Relaxed structures from a DFT study of interstitial H near the interface of Hf0.5Zr0.5O2/SiO2 on Si(001)

They can include metastable forms and reference structures, such as a clean host or a free molecule. Learned potentials proposed many of the starting structures, and made any amorphous part.

A periodic cell (H5Hf17O130Si122Zr16, charge +1), relaxed in HSE06:
290
Lattice="10.8885 0 0 0 10.8885 0 1.0861 -0.355 38.0228" pbc="T T T"
O 2.857 2.72 0.143
O 8.323 8.111 0.208
Si 4.03 3.847 0.299
Si 9.463 9.266 0.283
Si 1.598 1.725 0.426
Si 2.009 7.059 0.393
Si 4.107 9.392 0.442
Si 7.206 6.973 0.512
Si 7.508 1.8 0.593
Si 9.175 3.573 0.632
Si 2.828 0.054 1.634
Si 0.244 8.149 1.561
Si 8.481 0.016 1.728
Si 5.67 2.781 1.672
Si 3.028 5.46 1.728
Si 8.308 5.386 1.815
Si 5.636 8.193 1.757
Si 0.105 2.759 1.86
Si 4.27 1.38 2.995
Si 9.786 6.795 3.012
Si 1.53 9.533 3.016
Si 1.56 4.157 3.079
Si 4.344 6.8 3.139
Si 7.034 9.571 3.062
Si 9.785 1.293 3.202
Si 6.924 4.105 3.173
Si 5.63 0.028 4.396
Si 2.927 2.742 4.389
Si 8.351 2.707 4.447
Si 2.915 8.189 4.396
Si 8.405 8.167 4.382
Si 0.215 5.489 4.45
Si 5.645 5.468 4.549
Si 0.256 10.838 4.508
Si 1.606 1.375 5.8
Si 6.982 1.365 5.792
Si 4.25 4.083 5.816
Si 9.733 4.093 5.784
Si 1.569 6.847 5.792
Si 7.058 6.839 5.817
Si 4.285 9.544 5.774
Si 9.734 9.5 5.809
Si 8.362 0.001 7.124
Si 0.213 2.732 7.142
Si 5.637 2.732 7.149
Si 2.91 5.475 7.146
Si 5.662 8.194 7.148
Si 2.952 0.021 7.169
Si 8.394 5.452 7.173
Si 0.207 8.161 7.173
Si 4.314 1.383 8.535
Si 9.716 1.365 8.486
Si 1.561 4.119 8.502
Si 7 4.086 8.507
Si 4.294 6.814 8.502
Si 9.745 6.811 8.548
Si 1.571 9.532 8.509
Si 7.027 9.552 8.515
Si 11.057 -0.016 9.837
Si 2.954 2.789 9.848
Si 5.694 0.03 9.88
Si 8.349 2.712 9.863
Si 5.648 5.45 9.868
Si 11.1 5.447 9.896
Si 2.951 8.185 9.867
Si 8.368 8.183 9.887
Si 1.559 1.385 11.085
Si 9.686 4.089 11.207
Si 1.587 6.826 11.229
Si 6.987 6.821 11.228
Si 4.353 9.542 11.209
Si 7.027 1.366 11.299
Si 4.317 4.112 11.282
Si 9.707 9.545 11.276
Si 2.966 0.092 12.412
Si 11.061 2.661 12.448
Si 2.968 5.522 12.617
Si 8.339 5.469 12.579
Si 5.681 8.187 12.638
Si 11.11 8.182 12.586
Si 8.332 -0.03 12.706
Si 5.677 2.738 12.668
Si 1.534 4.047 13.725
Si 1.668 9.614 13.759
Si 4.279 1.319 13.939
Si 9.781 1.334 13.948
Si 9.73 6.824 13.936
Si 7.015 4.133 14.036
Si 4.259 6.928 14.059
Si 7.003 9.487 14.158
Si 2.624 2.519 15.081
Si 10.934 5.192 15.073
Si 0.56 0.194 15.174
Si 8.727 2.988 15.205
Si 3.286 8.785 15.226
Si 5.098 10.407 15.24
Si 5.861 5.782 15.323
Si 8.24 7.858 15.465
O 1.567 1.397 15.624
O 9.843 4.101 15.694
O 7.066 6.778 15.794
H 0.827 5.817 16.164
O 3.052 3.317 16.437
H 5.373 -0.056 16.643
O 8.177 2.24 16.556
O 11.211 10.265 16.587
O 5.124 5.415 16.735
O 2.507 8.676 16.708
O 8.921 8.125 16.959
Si 1.301 9.385 17.543
Si 7.876 2.767 18.046
Si 2.594 3.398 17.977
O 6.501 3.609 17.977
O 10.038 5.956 18.022
O 1.081 4.017 18.115
Si 5.312 4.686 18.147
Si 9.796 7.548 18.195
O 11.244 8.272 18.257
O 2.653 1.931 18.634
O 9.245 3.51 18.555
O 3.832 4.224 18.655
Si 10.516 4.54 18.66
O 1.969 10.274 18.728
O 7.47 1.557 19.018
O 5.9 5.634 19.331
Si 2.061 0.769 19.559
O 9.037 7.802 19.648
O 11.449 1.255 19.967
O 6.636 10.117 19.99
O 10.747 4.817 20.239
Si 7.519 0.575 20.275
O 9.107 0.24 20.463
Si 6.386 5.249 20.823
O 2.921 0.588 20.915
Si 10.344 1.043 21.088
O 7.833 4.601 21.085
Si 9.216 8.03 21.241
H 1.193 7.541 21.279
Hf 6.02 8.85 21.33
O 5.326 4.192 21.491
O 6.395 6.72 21.539
O 10.505 8.854 21.617
O 7.078 1.206 21.688
O 3.283 5.744 21.674
Zr 9.717 4.494 21.822
O 4.147 8.25 21.794
O 10.013 2.435 21.919
O 9.318 6.62 22.099
O 1.601 7.626 22.145
O 7.903 8.652 22.054
O 2.892 3.146 22.214
Si 3.931 4.361 22.241
O 10.894 0.272 22.408
Si 3.143 7.166 22.383
O 5.379 10.287 22.628
Hf 3.151 1.055 22.81
O 11.291 4.814 23.171
Zr 11.518 9.348 23.277
O 2.535 9.938 23.3
Zr 7.593 6.665 23.377
Hf 6.578 0.871 23.578
O 4.894 1.957 23.619
O 1.561 1.825 23.712
O 3.845 4.636 23.884
O 6.473 5.05 23.869
Hf 10.407 1.591 24
O 8.398 2.002 24.046
O 8.857 4.893 23.974
O 3.342 7.248 24.026
O 5.864 7.642 24.089
Hf 1.848 3.839 24.204
Zr 4.441 9.238 24.205
O 11.484 7.841 24.674
Zr 10.419 6.025 24.788
O 8.736 7.471 24.837
O 10.643 10.644 24.801
O 6.232 10.178 24.948
Hf 5.051 5.94 25.05
O 3.697 0.32 25.084
Zr 7.498 3.641 25.078
O 11.007 3.095 25.298
O 1.395 5.498 25.479
O 6.573 1.703 25.576
Zr 4.54 2.206 25.774
O 2.704 3.012 25.919
O 5.574 4.037 25.971
Hf 2.138 7.32 26.088
O 3.687 8.774 26.077
O 6.712 6.277 26.368
O 3.751 6.068 26.551
O 8.622 9.775 26.583
O 9.807 6.019 26.663
Zr 6.821 -0.237 26.832
O 1.462 0.788 26.913
Hf 8.308 7.596 26.853
O 1.256 9.127 26.926
Hf 10.521 10.458 26.886
O 7.989 3.765 26.966
Zr 3.01 10.476 26.982
O 9.938 1.49 27.105
Hf 0.935 2.731 27.222
O 4.704 0.881 27.377
O 6.53 8.809 27.623
Zr 6.511 4.936 27.965
O 1.898 6.885 28.107
O 9.959 7.938 28.111
O 7.276 1.159 28.237
O 10.396 3.937 28.256
O 2.265 3.766 28.374
Hf 8.882 2.522 28.468
O 4.925 3.67 28.506
Zr 3.365 5.478 28.568
O 8.029 6.193 28.6
Hf 9.962 5.872 28.839
O 5.213 6.41 28.901
O 2.764 9.722 28.946
O 10.614 10.346 28.939
Zr 11.707 8.521 29.068
Zr 5.614 1.901 29.284
O 0.916 1.88 29.419
O 7.31 3.485 29.478
Hf 5.781 8.343 29.469
O 5.411 10.476 29.69
O 3.741 1.513 29.949
O 11.08 6.939 30.189
O 9.264 1.884 30.34
Hf 2.355 2.97 30.281
O 2.898 5.098 30.433
O 7.384 8.219 30.46
Hf 3.62 10.374 30.593
Zr 10.891 0.502 30.678
O 9.561 4.678 30.812
O 4.422 8.492 30.963
O 0.889 9.369 30.97
O 5.85 2.522 31.322
Zr 7.929 3.267 31.504
O 1.971 0.869 31.667
O 1.06 3.695 31.725
Si 10.589 4.513 32.041
Si 7.726 8.423 32.025
O 3.511 3.388 32.131
O 7.083 4.958 32.169
O 2.414 7.221 32.337
O 9.187 7.863 32.269
Hf 11.174 7.876 32.251
O 9.889 0.137 32.374
O 7.487 9.972 32.389
Si 4.834 2.611 32.601
Zr 2.527 5.193 32.568
O 7.811 1.721 32.703
O 11.244 5.825 32.697
O 6.522 7.617 32.849
O 3.219 9.854 32.754
O 4.268 1.124 32.949
Si 8.414 0.265 33.022
O 4.751 5.977 33.042
Si 2.757 0.489 33.068
O 9.777 3.611 33.149
Hf 4.071 7.969 33.05
Si 6.397 5.968 33.197
O 5.43 3.323 33.934
O 11.186 8.733 34.024
O 1.933 0.793 34.381
O 2.453 5.247 34.507
O 8.254 0.085 34.635
O 7.204 5.858 34.601
Si 9.996 3.448 34.819
O 3.426 7.653 34.894
O 11.52 2.889 35.152
O 8.801 2.513 35.32
O 9.272 7.471 35.332
O 3.489 2.541 35.403
O 9.642 4.919 35.367
Si 1.963 1.954 35.532
Si 5.113 2.804 35.471
Si 2.458 6.497 35.543
Si 10.757 8.158 35.466
O 6.207 1.586 35.597
Si 8.498 6.07 35.578
Si 7.817 1.261 35.658
O 11.838 7.009 35.807
O 5.436 3.804 36.712
O 10.809 9.232 36.704
O 1.88 1.262 36.988
O 2.884 5.928 36.995
O 7.879 6.005 37.07
O 8.162 0.818 37.154
H 10.722 3.625 37.311
H 5.841 9.609 37.253
O 4.108 7.909 37.984

A periodic cell (H5Hf17O130Si122Zr16, charge -1), relaxed in HSE06:
290
Lattice="10.8885 0 0 0 10.8885 0 1.0861 -0.355 38.0228" pbc="T T T"
O 3.018 8.254 0
O 2.855 2.716 0.213
Si 4.029 3.845 0.325
O 8.317 8.107 0.275
Si 9.462 9.257 0.303
Si 2.004 7.042 0.4
Si 1.592 1.718 0.454
Si 7.202 6.96 0.539
Si 4.106 9.382 0.46
Si 7.506 1.788 0.604
Si 9.175 3.564 0.652
Si 0.244 8.136 1.574
Si 2.827 0.044 1.652
Si 8.482 0.01 1.746
Si 5.672 2.773 1.689
Si 3.023 5.455 1.75
Si 8.307 5.373 1.84
Si 5.632 8.184 1.78
Si 0.099 2.75 1.889
Si 4.271 1.37 3.008
Si 9.787 6.784 3.027
Si 1.528 9.519 3.028
Si 1.558 4.149 3.097
Si 7.033 9.563 3.077
Si 9.78 1.282 3.224
Si 6.923 4.092 3.193
Si 4.338 6.791 3.159
Si 5.628 0.016 4.41
Si 2.926 2.73 4.401
Si 2.91 8.179 4.412
Si 8.403 8.156 4.393
Si 8.347 2.694 4.467
Si 0.213 5.478 4.467
Si 0.255 10.824 4.519
Si 5.641 5.456 4.563
Si 1.604 1.362 5.809
Si 6.979 1.351 5.806
Si 4.246 4.07 5.827
Si 9.731 4.08 5.797
Si 1.566 6.835 5.806
Si 7.057 6.826 5.826
Si 4.283 9.532 5.786
Si 9.733 9.486 5.819
Si 8.36 -0.015 7.134
Si 2.949 0.008 7.178
Si 0.212 2.717 7.151
Si 5.633 2.718 7.158
Si 8.39 5.438 7.182
Si 2.907 5.462 7.155
Si 11.091 8.147 7.183
Si 5.66 8.18 7.156
Si 4.311 1.367 8.542
Si 9.714 1.35 8.492
Si 1.559 4.104 8.508
Si 6.995 4.071 8.513
Si 4.293 6.799 8.51
Si 1.567 9.519 8.514
Si 7.026 9.534 8.521
Si 9.741 6.796 8.555
Si 11.053 -0.033 9.841
Si 2.953 2.775 9.85
Si 5.692 0.011 9.882
Si 8.342 2.696 9.864
Si 5.646 5.434 9.876
Si 11.095 5.431 9.898
Si 2.949 8.172 9.869
Si 8.363 8.162 9.894
Si 1.558 1.37 11.08
Si 9.677 4.075 11.204
Si 1.583 6.812 11.226
Si 6.985 6.8 11.24
Si 4.354 9.522 11.213
Si 7.023 1.347 11.298
Si 4.315 4.094 11.286
Si 9.702 9.525 11.277
Si 2.969 0.081 12.404
Si 11.051 2.643 12.433
Si 8.336 5.446 12.592
Si 2.964 5.51 12.61
Si 5.676 8.164 12.648
Si 11.106 8.162 12.584
Si 8.323 -0.053 12.703
Si 5.676 2.717 12.668
Si 1.519 4.037 13.697
Si 1.672 9.598 13.737
Si 4.274 1.304 13.94
Si 9.778 1.313 13.927
Si 9.728 6.809 13.941
Si 7.013 4.099 14.044
Si 4.253 6.897 14.067
Si 6.997 9.467 14.162
Si 0.561 0.181 15.147
Si 2.616 2.526 15.059
Si 10.931 5.169 15.07
Si 8.724 2.941 15.212
Si 3.276 8.762 15.215
Si 5.089 10.387 15.239
Si 5.851 5.737 15.333
Si 8.235 7.838 15.475
O 1.561 1.394 15.575
O 9.838 4.068 15.653
O 7.055 6.754 15.738
H 0.834 5.785 16.154
O 3.017 3.366 16.383
O 8.203 2.162 16.544
O 11.201 10.251 16.54
H 5.367 -0.075 16.639
O 5.156 5.366 16.748
O 2.474 8.646 16.662
O 8.887 8.084 16.959
Si 1.278 9.364 17.519
Si 2.585 3.397 17.946
O 6.49 3.489 17.907
O 10.045 5.927 17.996
Si 7.894 2.695 18.05
O 1.082 4.025 18.099
Si 5.351 4.607 18.159
Si 9.775 7.511 18.211
O 11.201 8.265 18.185
O 2.622 1.893 18.495
O 9.246 3.493 18.486
O 3.855 4.16 18.623
Si 10.509 4.519 18.676
O 1.963 10.262 18.666
O 7.544 1.496 19.04
O 5.988 5.521 19.32
Si 2.053 0.768 19.488
H 2.21 7.211 19.523
O 9.032 7.752 19.641
O 11.439 1.241 19.887
O 6.711 10.065 19.999
O 10.711 4.752 20.245
Si 7.567 0.515 20.321
O 9.152 0.211 20.546
O 4.24 8.154 20.679
O 2.949 0.644 20.811
Si 2.889 7.27 20.821
Si 6.405 5.202 20.86
Si 10.434 0.99 21.109
O 7.836 4.507 21.11
O 3.227 5.73 21.221
Si 9.227 7.99 21.25
Hf 5.962 8.808 21.308
O 5.29 4.204 21.504
O 6.419 6.672 21.541
O 10.497 8.838 21.585
O 7.048 1.158 21.699
O 10.08 2.389 21.919
Zr 9.71 4.468 21.878
O 1.975 7.879 21.984
O 7.914 8.586 22.042
Si 3.826 4.527 22.079
O 9.33 6.571 22.089
O 2.866 3.238 22.181
O 11.131 0.242 22.366
Hf 3.132 1.114 22.718
O 5.342 10.15 22.677
Zr 0.927 9.127 23.042
O 11.294 4.853 23.182
Zr 7.593 6.712 23.386
O 2.719 10.08 23.351
Hf 6.568 0.817 23.595
O 4.847 1.872 23.631
O 1.62 1.894 23.732
O 3.743 4.907 23.702
O 6.467 5.096 23.877
Hf 10.471 1.576 23.973
O 8.405 1.991 24.027
O 8.871 4.898 23.998
O 5.887 7.693 24.014
Hf 1.886 3.915 24.177
Zr 4.414 9.284 24.434
O 3.461 7.48 24.486
O 11.553 7.85 24.627
O 10.666 -0.161 24.836
Zr 10.452 6.069 24.797
O 8.77 7.494 24.854
Zr 7.483 3.649 25.043
Hf 4.983 6.036 24.981
O 6.302 10.173 25.006
O 3.738 0.308 25.338
O 11.017 3.116 25.279
O 1.402 5.534 25.533
O 6.563 1.708 25.567
Zr 4.535 2.215 25.812
O 2.728 3.097 25.896
O 5.557 4.057 25.917
Hf 2.225 7.376 26.104
O 6.688 6.357 26.359
O 3.833 8.876 26.473
O 3.793 6.014 26.626
O 8.681 9.807 26.611
O 9.817 6.049 26.684
Hf 8.329 7.62 26.848
Hf 10.595 10.532 26.842
Zr 6.902 -0.226 26.866
O 1.486 0.875 27.002
O 7.957 3.786 26.959
O 1.285 9.176 26.979
O 9.958 1.553 27.146
Hf 0.925 2.802 27.17
Zr 3.063 10.552 27.186
O 4.719 1.039 27.508
O 6.634 8.827 27.685
Zr 6.473 5 27.888
O 1.938 6.938 28.201
O 9.953 7.932 28.165
O 7.289 1.194 28.265
O 10.393 3.974 28.284
O 2.25 3.776 28.412
Hf 8.875 2.571 28.473
O 4.917 3.727 28.501
Zr 3.348 5.51 28.587
O 8.008 6.193 28.597
Hf 9.941 5.902 28.846
O 5.2 6.442 28.949
O 10.597 10.371 28.953
Zr 11.678 8.546 29.101
O 2.668 9.789 29.138
Zr 5.611 1.984 29.258
O 0.883 1.902 29.524
O 7.279 3.511 29.496
Hf 5.793 8.344 29.475
O 5.395 10.446 29.663
O 3.764 1.541 30.025
O 11.047 6.939 30.247
Hf 2.346 2.97 30.307
O 9.211 1.902 30.366
O 2.911 5.079 30.495
O 7.373 8.198 30.518
Zr 10.857 0.503 30.682
Hf 3.676 10.404 30.675
O 9.529 4.666 30.869
O 4.464 8.507 31.038
O 11.651 9.368 31.031
O 5.826 2.561 31.36
Zr 7.896 3.267 31.493
O 1.971 0.84 31.725
O 1.046 3.701 31.766
Si 10.568 4.501 32.08
Si 7.695 8.432 32.075
O 3.467 3.369 32.222
O 7.093 4.971 32.223
Hf 11.126 7.86 32.258
O 9.863 0.177 32.423
O 2.39 7.222 32.366
O 9.144 7.867 32.37
O 7.456 9.988 32.42
Si 4.815 2.613 32.632
Zr 2.49 5.189 32.566
O 7.768 1.745 32.758
O 11.214 5.812 32.75
O 3.227 9.845 32.841
O 6.501 7.629 32.922
Si 8.386 0.289 33.038
O 4.272 1.117 33.003
Si 2.752 0.48 33.113
O 4.746 5.966 33.089
Hf 4.059 7.955 33.059
O 9.785 3.592 33.209
Si 6.388 5.974 33.233
O 5.419 3.318 33.978
O 11.19 8.712 34.065
O 1.937 0.791 34.438
O 2.432 5.233 34.537
O 8.228 0.086 34.663
O 7.191 5.858 34.654
Si 9.991 3.441 34.854
O 3.421 7.645 34.941
O 11.511 2.884 35.227
O 8.803 2.51 35.396
O 9.634 4.906 35.428
O 9.272 7.46 35.404
O 3.483 2.542 35.482
Si 5.105 2.807 35.499
Si 10.764 8.14 35.491
Si 1.957 1.954 35.569
Si 8.492 6.06 35.607
Si 2.456 6.484 35.553
Si 7.807 1.258 35.681
O 6.198 1.594 35.667
O 11.842 7.004 35.887
O 10.8 9.225 36.739
O 5.426 3.808 36.752
O 1.873 1.257 37.035
O 2.889 5.905 37.019
O 7.872 5.994 37.112
O 8.151 0.793 37.185
H 5.842 9.597 37.275
H 10.745 3.638 37.35
